Calculated properties

At the DFT-HSE06 level, Ba2SrMnO6 (Fm-3m, #225) shows a magnetic moment of 0.10 μ_B/atom.
At the rVV10 level, C20H12N4NiS8 (P-1, #2) (at 1 GPa) shows a magnetic moment of 0.02 μ_B/atom.